Computed values

formula	symmetry	case	functional	result
PbB4O7	Pmn21	-	AMSET (on r²SCAN's bands)	electron mobility in the photodiode 8.6 cm² V⁻¹ s⁻¹; photodiode hole mobility μh 3.1 cm² V⁻¹ s⁻¹
MnMgGe2O6	No. 146	-	HSE06, on the structure from r²SCAN+U, of the electrons alone, at long wavelengths	index of refraction (n) 1.893; birefringence Δn 0.059
Nd2Rh3Al9	Cmcm	(110) surface	PBEsol	E_surf 1.73 J/m2
CaGaGe	P63/mmc	-	r2SCAN	electrical resistivity of a square nanowire 8 nm wide at 300 K (r2SCAN, with any SOC correction) 98.7 uOhm cm; electron Drude lifetime τD at T = 300 K from r2SCAN, with spin–orbit correction if any 8.8 fs; phonon-limited electrical resistivity at 77 K from the Ziman formula 21.96 uOhm cm; ħω_p (r2SCAN, incl. any SOC correction) 2.24 eV; r2SCAN phonon-limited temperature coefficient of resistivity α at 300 K with any correction for spin-orbit coupling 0.349 % per K; resistivity anisotropy ρ_max/ρ_min (r2SCAN, with any spin-orbit correction) 1.88
perovskite ZrCaS3	-	-	r2SCAN	ion-clamped dielectric constant (r²SCAN) 8.23
kesterite SnMgCu2Se4	-	-	ensemble Monte Carlo (on r²SCAN's valleys corrected by HSE06)	relative decrease in electron velocity between the peak-velocity field and twice that field 25 %; maximum electron drift velocity 1.41 10⁷ cm/s; E-field to attain 90% of max. electron velocity 8.6 kV/cm; electron mobility parallel to the electric field (Monte Carlo) 2000 cm² V⁻¹ s⁻¹; field E_peak of maximum electron drift velocity 12 kV/cm; average carrier energy for electrons under a 100 kV/cm applied field 0.510 eV
monoclinic VInO4	No. 12	-	HSE06	total magnetic moment per atom 0.00 μ_B/atom
SnNi5Se2	No. 139	-	PBEsol	shear modulus 34 GPa; E 84 GPa
Ba3SbO	No. 221	-	r²SCAN+rVV10	formation energy -1.81 eV/atom
Pd19Mn	No. 123	-	r2SCAN	total magnetic moment per atom 0.58 μ_B/atom
Ni4KP2	No. 65	-	r2SCAN	total magnetic moment per atom 0.00 μ_B/atom
Nd2GeO5	P21/c	temperature: 300	Boltzmann equation in the hybrid HSE06	orientationally averaged κph at T = 300 K from the BTE with HSE06 force constants 1.74 W/(m·K); HSE06 Boltzmann-transport lattice thermal conductivity κl along the poorest-conducting direction at 300 K 1.49 W/(m·K); ratio of κL along the most conductive direction to that along the least conductive at 300 K (Boltzmann transport, HSE06) 1.31; mean ratio of phonon linewidth to phonon frequency at 300 K from the Boltzmann equation with HSE06 force constants 3.30 %; fractional contribution of the wave-like channel to κph at T = 300 K (BTE, HSE06 force constants) 28.77 %